{"compound": "α-cristobalite SiO2(101) slab terminated by 4.9 single Si–OH groups per nm² of surface", "system": "etch step (*O)3TiF + H2O(g) → (*O)2TiF(OH)···*OH (H2O adding across the Ti-O back bond; Ti in place of the reacting Si atom), 1.63 nm² slab model", "method": "transition-state theory on HSE06-D3(BJ)//r2SCAN+rVV10 with a ωB97M-V cluster correction", "remark": "r2SCAN+rVV10 missed its lab check on barriers", "log10 of the reaction rate per free site in s⁻¹ from the gas phase at 1 Torr and 25 °C": 0.1, "log10 of the reaction rate per free site in s⁻¹ from the gas phase at 1 Torr and 250 °C": 0.9, "log10 of the reaction rate per free site in s⁻¹ from the gas phase at 1 Torr and 600 °C": 1.5, "base-10 logarithm of the first-order rate constant in s⁻¹ for reaction of the adsorbed reactant at 25 °C": 1.8, "base-10 logarithm of the first-order rate constant in s⁻¹ for reaction of the adsorbed reactant at 250 °C": 6.6, "base-10 logarithm of the first-order rate constant in s⁻¹ for reaction of the adsorbed reactant at 600 °C": 9.2}